First-principles data

According to rev-vdW-DF2, the reaction Ir(CH2CHCH2)2* → Ir(CH2CHCH2)* + CH2CHCH2* on Ir(100) (remark: this method puts whole depositions too far uphill) has a surface reaction energy ΔE, each adsorbate in its own cell of -0.25 eV.
According to r2SCAN+rVV10, an N atom (bonded to H, C and Si; accepting an H bond from O) of intact adsorbed SiH2(NHtBu)2 on hydroxylated monoclinic ZrO2(-111), with 4.5 bridging OH per nm² (coverage 0.75 per nm²) (remark: a bond of the surface opens) has a d(N–H) of 1.01 Å, a d(N–C) of 1.49 Å, a d(N–Si) of 1.75 Å, a H-to-acceptor distance in the hydrogen bond received from oxygen of 1.97 Å and a vertical position with respect to the top non-H surface atom prior to adsorption of 1.8 Å.
According to r2SCAN, H grain-boundary diffusion in bcc Mo, Σ9 (221)/[11̄0] symmetric tilt boundary (remark: this method missed its lab check) has an energy difference between substitutional H and the most stable state of H there of 0.52 eV and a relative energy of interstitial H, referenced to the most stable H state there of 0.00 eV.
According to rev-vdW-DF2, an ordered monolayer of the carboxylic acid C12H25NO2 (R-COOH → RCOO* + ½ H2, R = 11-aminoundecyl) on unmodified ruthenium (0001) (molecular coverage 3.97 nm⁻², 1 per periodic cell) has a gauche defect count of the molecular tails of 0 per cell, an average number of bonds formed with the substrate of 2 per molecule and a mean molecule–substrate oxygen–ruthenium bond distance of 2.10 Å.
At the r2SCAN with a full core hole level, the O atom (of those within 4 Å) whose 1s level changes most at an O vacancy (charge +2) in amorphous In-Zn-O with In:Zn = 1:1 (remark: such values missed their lab check; a learned potential made the glass; some sites aren't minima in HSE06; some sites include a lasting rearrangement of the glass) shows a site-averaged O K-edge XANES onset energy (32 sites, 0.25 Mb cross-section criterion, 1 eV broadening, energy scale aligned with the measured ZnO peak) of 531.38 eV, a min E_onset of the O K edge (32 sites, σ_abs = 0.25 Mb, broadening 1 eV, aligned to exp. ZnO peak) of 530.22 eV, a photon energy at which the O K-edge absorption cross-section rises to 0.25 Mb (highest of 32 sites, 1 eV broadening, calibrated on the experimental ZnO peak) of 532.16 eV, an O K-edge NEXAFS onset scatter (1σ, N = 32 sites) of 0.41 eV, a mean O K-edge absorption threshold energy over the 9 sites coordinated to 2 In and 2 Zn (defined at 0.25 Mb, 1 eV broadening, energy axis calibrated on the measured ZnO peak) of 531.47 eV and an arithmetic mean of the oxygen K-edge onsets of the 4 sites whose bonding environment is 3 In (defined at 0.25 Mb, 1 eV spectral broadening, energy axis calibrated with the measured ZnO peak) of 531.04 eV.
According to HSE06 ΔSCF on r2SCAN+rVV10 geometries, an F atom (bonded to 2 Hf of the surface) of reacted F2 (split into 2 × F (on Hf)) on pristine monoclinic HfO₂(001) (coverage 0.95 × 10¹⁴ cm⁻²) (remark: its lab check passed, but had no case like this; the surface is metastable, as it has a lower form; other products may be lower) has a F 1s binding energy (referenced to the vacuum level of the adsorbate-free surface, calibrated to one measured line) of 691.02 eV.
According to binary-encounter-Bethe (BEB) theory on G0W0 levels//ωB97X-D3(BJ), gaseous B(SiH3)3 (name: tris(silyl)borane) (remark: not checked against measurements) has a Maxwellian electron-impact ionization rate coefficient at Te = 2 eV of 4.3e-16 m³/s, a Maxwellian electron-impact ionization rate coefficient at Te = 3 eV of 3.8e-15 m³/s, a Maxwellian electron-impact ionization rate coefficient at Te = 5 eV of 2.6e-14 m³/s and a Maxwellian electron-impact ionization rate coefficient at Te = 10 eV of 1.3e-13 m³/s.
According to TASK on r2SCAN geometries, ZnSe (F-43m) with Cl on 6.25% of the Se sites (1.4×10²¹ cm⁻³) (periodic array of neutral dopants, at the undoped r2SCAN lattice, no spin-orbit coupling) (remark: not checked against measurements) has a v_doped/v_undoped (band velocity at the Fermi surface, supercell folding corrected) of 0.98, an unfolded spectral weight at the Fermi level of 89 %, a chlorine admixture in the band at the Fermi energy of 4.2 % and a projection of the pristine host band onto the atom the dopant replaces, at the Fermi surface of 2.7 %.
According to G0W0@ωB97X-D3(BJ)//ωB97X-D3(BJ), gaseous SbMe2(NCO) (name: (isocyanato)dimethylantimony) (remark: not checked against measurements) has a vertical ionization energy from occupied level 14 (counted from the HOMO, degenerate levels as one) of 28.2 eV and a vertical ionization energy from occupied level 15 (counted from the HOMO, degenerate levels as one) of 33.3 eV.
According to rev-vdW-DF2, the band of the Ti-O stretch of OH bonded to two Sr and Ti (mixed with the symmetric Sr-O stretch of OH bonded to two Sr and Ti; skeletal bend at OH bonded to two Sr and Ti; 3 modes per cell) on hydroxylated tetragonal SrTiO3(001), SrO-ended, with 3.3 OH that bridge two Sr and 3.3 lattice OH per nm² (supercell cross-section 1.2 nm²) (remark: the real surface's full reconstruction is left out) has a bond length averaged over the stretching bonds of 2.105 Å.
At the TASK level, a Ga vacancy with added 3 H near the interface of Al2O3 on GaN(0001) (3.4 Å into the GaN from interface 1, the Ga face, (0001), of GaN against Al2O3) (remark: one site in one model; one charge is only metastable; includes a wider rearrangement of the stack; the same calculation in HSE06 missed its lab check) shows a thermodynamic charge transition level ε(+2/0) referenced to the GaN valence band maximum of -0.29 eV and a thermodynamic charge transition level ε(+1/0) referenced to the GaN valence band maximum of -0.20 eV.
At the PBEsol on r2SCAN geometries level, a Ga dopant on a vanadium site in trigonal V₂N (P3̄1m) (remark: not checked against measurements) shows a solution energy of Ga relative to bulk Ga and bulk V of 2.68 eV.
At the PW6B95-D3(BJ)//ωB97X-D3(BJ) level, the gas-phase addition MoO2Br2 + SiCl(CH3)3 → MoO(Si(CH3)3(O))Br2Cl (remark: not checked against measurements) shows an activation enthalpy ΔH‡ at 298 K for the singlet pathway from isolated reactants of 79.0 kJ/mol.
At the PBE0-D3(BJ)//ωB97X-D3(BJ) level, gaseous Zr(NHMe)(NMe2)3 (name: tris(dimethylamido)(methylamido)zirconium) (remark: not checked against measurements) shows an ionisation energy (vertical) of 7.03 eV and an ionization energy (adiabatic) of 6.61 eV.
At the PBEsol + harmonic transition-state theory on rescaled r2SCAN geometries and vibrations level, Ar migration by the interstitial mechanism in TaN (P-62m) (on the way Ar takes a site of N and pushes that atom out, in the fastest direction, along [001], under 1 bar of Ar, as if the solution stayed dilute and no compound formed) (remark: not checked against measurements; the small cell strains the interstitial, raising its energy; the small cell strains the saddle, raising its energy; one saddle of the network is mostly a move of host atoms, with an assumed prefactor; a lower path may have been missed) shows a log₁₀ of the permeability Φ (atoms m⁻¹ s⁻¹) at 100 °C of -198.7, a log₁₀ of the permeability Φ (atoms m⁻¹ s⁻¹) at 400 °C of -103.2 and a log₁₀ of the permeability Φ (atoms m⁻¹ s⁻¹) at 800 °C of -58.9.
At the HSE06 level, Co at an interstitial site in rhombohedral ZnInGaO₄ (R3m) shows a minimum Co–O interatomic distance in charge state +2 of 2.06 Å and a minimum Co–O interatomic distance in charge state +1 of 2.13 Å.
At the PBEsol on HSE06 geometries level, Y on La's site next to Y on La's site in hexagonal La2O3 (P-3m1) (charge -1, spin 1/2, about C1 symmetry, nucleus: Y with 7 O at 2.22 to 2.95 Å, part of the defect, 5.26 Å from the atom with the most spin) (remark: the defect's images may have set the spin's place; the isotropic part lacks core polarization) shows a ⁸⁹Y Fermi contact coupling a_iso of 0.86 MHz and an Y-89 axial HFCC b (A∥ = a_iso + 2b) of -0.58 MHz.
According to rev-vdW-DF2//r2SCAN+rVV10, Ta(NMe2)5 adsorbed on fluorinated bixbyite Y2O3(111), with 3.1 bridging F per nm² (coverage 0.52 per nm², intact) (remark: not checked against measurements) has an Ead (negative values indicate attraction to the surface) of -0.95 eV.
According to optB88-vdW//rev-vdW-DF2, the reaction ScCl3(g) + 7 SiHCl3(g) → ScSi(s) + 6 SiCl4(g) + 7/2 H2(g) (remark: this method missed its lab check, putting depositions too far uphill) has an E_elec(products) − E_elec(reactants) of 0.63 eV, a reaction Gibbs energy at 200 °C with all gaseous species at partial pressures of 1 bar of 0.55 eV, a reaction Gibbs energy at 300 °C with all gaseous species at partial pressures of 1 bar of 0.55 eV and a reaction Gibbs energy at 400 °C with all gaseous species at partial pressures of 1 bar of 0.55 eV.
According to DD-PBE0 on HSE06 geometries, a substitutional S dopant in Si (charge +1, spin 1/2, about Td symmetry, nucleus: Si with 4 Si at 2.35 to 2.37 Å, 3.77 Å from the atom with the most spin, mean of 12 alike) has a Voronoi spin population of the atom of 0.009 electrons.
At the PBEsol level, the band of the torsion of CH3 bonded to Si (mixed with the motion of the slab's own bonds; the higher in wavenumber of 2 such; one mode per cell) at the reacting site after the step SiMe3Cl → SiMe3* + Cl* on clean alpha-Al₂O₃ (0001) (supercell cross-section 1.4 nm²) (remark: not checked against measurements; other bonds also changed, which the equation doesn't show; the product may have lower forms; less sure, as it couples to atoms that were held) shows an IR intensity per cell with the field normal to the surface of 13 km/mol.
At the PBEsol on HSE06 geometries level, a Ca–Fe defect pair (Ca_{Ga}–Fe_{Ga}) in GaN (charge -1, spin 5/2, about Cs symmetry, nucleus: Ga with 4 N at 1.89 to 1.97 Å, 3.29 Å from the atom with the most spin, mean of 2 alike) (remark: the isotropic part lacks core polarization) shows an isotropic hyperfine parameter a(⁶⁹Ga) of 10.9 MHz and a b(⁶⁹Ga) (axial hf term, A∥ = a + 2b) of 0.99 MHz.
At the r2SCAN level, an In–vacancy defect pair (In_{Be}–V_{Be}) in wurtzite BeO (P6₃mc) (most stable configuration on the diffusion path) (remark: a rival form or path lies close; not checked against measurements) shows a lowest principal value of the elastic dipole tensor for q = -1, EF = E_VBM (positive = expansive) of 11.6 eV, an elastic dipole P_mid (intermediate eigenvalue, positive for outward expansion of the crystal), charge -1, EF = VBM of 21.9 eV and an elastic dipole tensor, max. principal value (q = -1, EF at VBM, > 0 for expansion) of 32.5 eV.
According to HSE06-D3(BJ)//r2SCAN+rVV10, the ligand transfer F* + Al(C2H5)3 → C2H5* + AlF(C2H5)2, which hands C2H5 to a top Hf atom (originally bonded to 6 F) on amorphous-state HfF₄ (1.39 nm^2 surface supercell) (remark: r2SCAN+rVV10 missed its lab check on barriers; a higher saddle may lie on the way; a lower path may exist; a more strongly bound state lies off this path; one site of one small amorphous model) has a largest cumulative energy rise from any state to a later one on the reaction and desorption pathway of 1.99 eV.